rev-vdW-DF2 predicts that the band of the bend of OH bonded to three Ti (2 modes per cell) at the reacting site before the step O-H* + SiMe3(NMe2) → O-SiMe3* + HNMe2 on TiN(111), with a full layer of O in the places of the next N, and H on one O in three (0.9 nm² cell) (remark: not checked against measurements; an idealized termination) has an IR intensity per cell with the field normal to the surface of 0.0 km/mol.

r2SCAN+rVV10 predicts that a C atom (bonded to 2 H, C and Ga; C-C 1.53 Å, C-Ga 1.99 Å; one of 2 alike) of intact adsorbed GaEt3 on bare GaAs(110) (coverage 0.74 per nm²) (remark: at best metastable, as a reacted form is lower) has a shortest C–H bond length of 1.09 Å, a distance from C to its farthest bonded H neighbor of 1.10 Å and a height relative to the topmost heavy atom of the surface before adsorption of 3.1 Å.

r2SCAN+rVV10 gives rock salt AlN with Ga on 8.33% of the cation sites and Y on 8.33% of the cation sites (stress-free, one quasi-random Al40Ga4Y4N48 cell) (remark: this method missed its lab check) a total energy relative to the wurtzite structure of 379.6 meV per formula unit.

rev-vdW-DF2 gives the band of the bend of NH bonded to three Al (mixed with the bend of OH bonded to Al and Mo; the 2nd highest in wavenumber of 3 such; 2 modes per cell) at the reacting site after the step O-H* + MoO2Cl2 → O-MoO2Cl* + HCl on AlN(10$\bar{1}$0) with all Al on-top sites singly occupied by OH and all N on-top sites by H (0.9 nm² cell) (remark: not checked against measurements; the product may have lower forms) an IR intensity per cell with the field normal to the surface of 200 km/mol.

r2SCAN predicts that one impact of a neutral 50 eV Ne atom on fluorinated monoclinic HfO2(-111), with 18.3 F per nm² (incident along the normal, aimed at a point 0.1 Å from the highest Hf atom, on a line that passes 0.54 Å from F 1.8 Å above the top and 0.10 Å from Hf at the top, slab at 0 K) (remark: not checked against measurements; one trajectory, not a mean) has a total-energy difference, final state (relaxed slab, departed species at rest) minus initial state (undisturbed slab, free projectile) of 8.17 eV.

r2SCAN gives one impact of a neutral 25 eV Kr atom on Si(100)-(2×1), with one H on each dimer atom (incident along the normal, on a line that passes 1.92 Å from Si 1.2 Å below the top and 0.14 Å from Si 2.5 Å below the top, slab at 0 K) (remark: not checked against measurements; the slab is thin for this impact; not converged with the k-mesh; a longer run might end differently; one trajectory, not a mean) a net reaction energy of the Kr impact, relaxed slab with Kr and all ejecta at rest, against the untouched slab and free projectile of 10.01 eV.

rev-vdW-DF2 predicts that an ordered monolayer of the sulfonic acid C12H26O3S (R-SO3H → RSO3* + ½ H2, R = dodecyl) on bare Pt(111) surface (4.28 molecules per nm², 2 per cell) (remark: includes a rearrangement of the surface) has a number of gauche defects in the tails of 0 per cell, an average number of bonds to the surface of 3 per molecule and a mean d(O_mol–Pt_surf) of 2.30 Å.

PBEsol ΔSCF on r2SCAN+rVV10 geometries predicts that a C atom (bonded to H, O and 2 C) of intact adsorbed iPrOH on bare InP(110) (coverage 0.68 per nm²) (remark: not checked against measurements) has a C 1s core-level shift (CLS) vs. C bonded to H, O and 2 C in gas-phase iPrOH of -0.51 eV.

r2SCAN+rVV10 predicts that 2H-WS2 (P63/mmc) with Ru on 4.17% of the W sites (7.7×10²⁰ cm⁻³) (bulk layered crystal, periodic array of neutral dopants, at the undoped r2SCAN+rVV10 lattice, site symmetry mm2) (remark: not checked against measurements; another form is close in energy, and other methods may prefer it) has a c-axis lattice strain upon cell relaxation of -0.113 %, a lattice strain perpendicular to the c axis upon cell relaxation of 0.089 %, a solute lattice expansion coefficient (linear strain per solute number density) of 0.28 Å³ and a calculated ΔE$_g$ from dopant-induced strain only of -0.007 eV.

r2SCAN-D4/SMD//B3LYP-D4 with no outer waters predicts that the aqueous equilibrium [VO2(H3PO4)(H2O)3]⁺ + H3PO4 ⇌ [VO(H2PO4)(H3PO4)(OH)(H2O)2]⁺ + H2O (ligand, in any protonation state: phosphate) (remark: not checked against measurements, and ωB97M-V/SMD's mean absolute error on binding constants is 9.3 log units) has a logarithm of the equilibrium constant (log_10 K) at 25 °C of 5.5.

r2SCAN on r2SCAN+rVV10 geometries gives an N atom (in C6H18HfN3; bonded to 2 C and Hf) of reacted HfCp(NMe2)3 (split into C6H18HfN3 (on Si and Ti) and C5H5 (on Ti)) on clean (001)-oriented C54 TiSi$_2$ surface (coverage 0.64 per nm²) (remark: the thin slab distorts; the surface is metastable, as it has a lower form; other products may be lower; the hole is probably overscreened in this small cell; a charge-transfer final state, so the main line may lie higher) a QTAIM charge of N in the presence of the core hole, including the hole's charge of -1.19 e and an extra electrons in the adsorbate's Bader volumes with the core hole relative to the ground state (overestimate of charge transfer) of 0.81.

HSE06 on r2SCAN geometries predicts that an O atom (neighbours Ga at 1.84 Å (which has 4 O), Ga at 1.85 Å (3 O), Zn at 1.97 Å (4 O); 3.22 Å from the defect) at an O vacancy holding one H (charge 0; as H on metal; the missing O was bonded to 2 Ga and 1 Zn; nearest metals Ga at 1.8 Å, Ga at 1.9 Å, Zn at 2.1 Å, Zn at 3.5 Å and In at 3.7 Å) in a-In–Ga–Zn–O with cation ratio In:Ga:Zn = 1:4:1 (remark: not checked against measurements; a learned potential made the glass; it may ionize in a larger cell; this form is never the stable one in HSE06) has a one-third of the trace of the ¹⁷O hyperfine tensor of -66.3 MHz, a principal value of A(¹⁷O) with the smallest magnitude of -53.7 MHz, an intermediate-magnitude principal value of the ¹⁷O hyperfine tensor of -54.4 MHz and a principal ¹⁷O hyperfine coupling constant of largest magnitude of -90.8 MHz.

r2SCAN+rVV10 gives the reaction B(C2H5)2* → BC2H5* + H* + C2H4(g) (β-hydride elimination; the group's β H atom goes to a surface Ge atom that is three or more bonds from its site) at the two atoms of one dimer (Ge-B(C2H5)2 and Ge-H) on otherwise bare Si(001)-2×1 with a single-atomic-layer Ge termination (2.36 nm² cell) a change in the reaction energy on including ZPE, with the products fully separated of -0.23 eV.

PBEsol on rescaled r2SCAN geometries predicts that a free-standing 1.91 nm thick (001) film of orthorhombic RhSi in Pnma (24 atomic layers, both faces Si-terminated and cut 0.93 Å above the next Rh layer, 300 K, current along [010]) (remark: not checked against measurements) has a ballistic conductance per width G/W at -0.2 eV relative to the Fermi level of 8.94 G₀/nm, a ballistic conductance per width G/W at -0.1 eV relative to the Fermi level of 7.35 G₀/nm, a ballistic conductance per width G/W at +0.1 eV relative to the Fermi level of 12.6 G₀/nm and a ballistic conductance per width G/W at +0.2 eV relative to the Fermi level of 14.8 G₀/nm.

r2SCAN+rVV10 gives the band of the O-H stretch of weakly hydrogen-bonded OH bonded to Si (one mode per cell) at the reacting site after the step O-Ru(C5H5)(CO)2* + H2O → O-Ru(OH)(CO)2* + CpH (earlier: RuCpEt(CO)2 binds at O-H and loses Et as C2H6) on α-cristobalite SiO$_2$(101) surface with 4.9 single silanol groups per nm² (1.6 nm² cell) (remark: the product may have lower forms) a mean length of the bonds involved in the stretch of 0.968 Å, a k$_∥$ (Cartesian, interatomic, along the bond) of 47.3 eV/Å² and a H···O hydrogen bond distance of 2.41 Å.

r2SCAN with semicore states predicts that an O atom (bonded to 3 Ga at 1.89 to 1.91 Å) in amorphous ternary oxide containing gallium and zinc in a mole ratio of 1 to 1 (defect-free, quenched sample 5) (remark: such values missed their lab check; a learned potential made the glass) has a C_Q(¹⁷O) of 5.18 MHz.

ωB97M-V/SMD//B3LYP-D4 predicts that the first transition state in the aqueous cleavage of the Y-O bond of Y(OH)2(H2O)-OSi(OH)3 (a cluster model of a silicate of Y) by H2O2 (keeping its O-O bond) (3 further explicit waters, etchant at 1 mol/L, a path on which the metal first binds the new group; at this point: Y-O forms and H transfer) has a WBI of the Y–O bond to the leaving group of 0.48, an intrinsic atomic orbital (IAO) charge on the Y center of 1.38 e, a charge of the departing O atom in the intrinsic atomic orbital basis of -1.01 e and a Wiberg bond index of the forming Y–O bond of 0.22.

r2SCAN on HSE06 geometries gives Sc on La's site in hexagonal La2O3 in P-3m1 (charge -1, spin 1/2, about Cs symmetry, nucleus: Sc with 4 O at 2.00 to 2.02 Å, part of the defect, 3.52 Å from the atom with the most spin) (remark: transition-metal guests' couplings missed their lab check; the cell is far too small for this state) a ⁴⁵Sc isotropic hfc constant of 10.8 MHz and a (A$_∥$ − a$_{iso}$)/2 for the ⁴⁵Sc nucleus of -0.60 MHz.

RPBE//r2SCAN+rVV10 predicts that the reaction I(g) → I(surface) on Au(100) + 11.9 I/nm² (adsorbed on the bare surface) (1.34 nm² cell) (remark: r2SCAN+rVV10 missed its lab check; a lower structure may exist; a rebuilt layer, which a real surface needn't reach) has an average ΔE of reaction over the coverage range from zero to the present coverage of -1.32 eV.

HISS predicts that an O vacancy near the interface of Hf$_{0.5}$Zr$_{0.5}$O$_2$/SiO$_2$ on the (001) surface of Si (1.1 Å into the amorphous Hf0.5Zr0.5O2 from interface 2, the first interface of SiO2 with Hf0.5Zr0.5O2, at a site bonded to 1 Hf + 2 Zr) (remark: one site in one model; a metastable level in HSE06; not converged with the cell's size; a lower structure may be missing; the same calculation in HSE06 missed its lab check) has a thermodynamic transition level ε(+2/+1) relative to the Si valence band maximum of 1.05 eV.

r2SCAN+rVV10 gives one He atom in non-crystalline LaAlO$_3$ (at one cell's lowest site, centred 2.5 Å from the nearest atom of the undisturbed glass, closest contact He to O 2.53 Å) (remark: not checked against measurements; a learned potential made the glass) a binding energy of the dissolved species in the host (free gas as zero, negative if bound) of 0.21 eV and a zero-point energy (ZPE) contribution to the energy of solution of 0.06 eV.

rev-vdW-DF2 gives Al(C$_2$H$_5$)F$_2$* → AlF$_2$* + C$_2$H$_5$* on Al/Ru-terminated RuAl(110) (remark: this method missed its lab check) an E$_a$ from the adsorbed reactant of 0.05 eV and a TS energy vs. gas-phase reactant of -1.79 eV.

r2SCAN+rVV10 gives polar orthorhombic (Pca21) HfO2 with Sc on 6.25% of the cation sites and P on 6.25% of the cation sites (stress-free, one quasi-random Hf28Sc2P2O64 cell, uniform polarization reversal with oxygen crossing the cation planes, through Pbcm) an average displacement of the anions with respect to the cations of 0.821 Å and an anion effective charge Z$_{eff}$ averaged over its displacement of -2.06 e.

HISS predicts that interstitial H in amorphous In-W-O with an In/W atomic ratio of 14/1 (mean over samples) (remark: a learned potential made the glass; the activation energy is too high, to judge by measurements on In-Ga-Zn oxides) has a long-range E$_m$ from the lowest-energy site in the +1 charge state of 1.42 eV.